Calculated properties

Q: What does transition-state theory on r2SCAN+rVV10 give for the reaction [C7H8N]* + Ru(EtCp)2 → EtCp* + [C7H8N]Ru(EtCp) (Ru(EtCp)2 = bis(ethylcyclopentadienyl)ruthenium) at a full inhibitor layer of p-toluidine (bound by toluidine → C7H8N* + ½ H2; 4.0 per nm²) on bare Cu(111) surface (1.48 nm² cell, gas at 10 Pa) (remark: not checked against measurements; a higher saddle may lie on the way; a surface atom is drawn up, over an unknown barrier; an inhibitor lifts off the surface, over an unknown barrier; from a constrained structure, not a true saddle; the products lie above the transition state; with estimated vibrations)?
A: The log10 of the prefactor of the reaction from the adsorbed state in s⁻¹ (250 °C) is 13.9 and the log10 of the rate constant of the reaction from the adsorbed state in s⁻¹ (250 °C) is -26.7.

Q: What does transition-state theory on r2SCAN+rVV10 give for the reaction [C8H20NSi]* + Hf(NMe2)4 → NMe2* + [C8H20NSi]Hf(NMe2)3* (Hf(NMe2)4 = tetrakis(dimethylamido)hafnium) at a full inhibitor layer of (tert-butyl)(dimethylamino)dimethylsilane (bound by SiMe2(tBu)(NMe2) → SiC8H20N* + ½ H2; 2.0 per nm²) on bare W(110) surface (1.48 nm² cell, gas at 10 Pa) (remark: not checked against measurements; from a constrained structure, not a true saddle; with estimated vibrations)?
A: The log10 of the prefactor of the reaction from the adsorbed state in s⁻¹ (250 °C) is 8.5 and the log10 of the rate constant of the reaction from the adsorbed state in s⁻¹ (250 °C) is -28.0.

Task: estimate the transition-state theory on r2SCAN+rVV10 result for the reaction Ru(CO)3(chd·H)* + H2 → Ru(CO)2(chd·H)(H2)* + CO on amorphous TiO2 with 4.1 OH per nm², carrying the product of O-H* + Ru(chd)(CO)3 → O-Ru(CO)3(chd·H)* (1.46 nm² cell, gas at 10 Pa) (remark: not checked against measurements; a lower path may exist; one patch of a glass that a learned potential made; the ligand could probably leave far faster unaided; with estimated vibrations).
Answer: log10 of the prefactor of the reaction from the adsorbed state in s⁻¹ (250 °C) 12.2 and log10 of the rate constant of the reaction from the adsorbed state in s⁻¹ (250 °C) -2.3

Q: What does transition-state theory on r2SCAN+rVV10 give for the reaction Mo(CO)6 → Mo(CO)5* + CO* at a full inhibitor layer of hexanethiol (bound by HexSH → C6H13S* + ½ H2; 5.6 per nm²) on bare TiN(100) slab (1.78 nm² cell, gas at 10 Pa) (remark: not checked against measurements; from a constrained structure, not a true saddle; its electronic state is in doubt; with estimated vibrations)?
A: The log10 of the prefactor of the reaction from the adsorbed state in s⁻¹ (250 °C) is 10.6 and the log10 of the rate constant of the reaction from the adsorbed state in s⁻¹ (250 °C) is -70.3.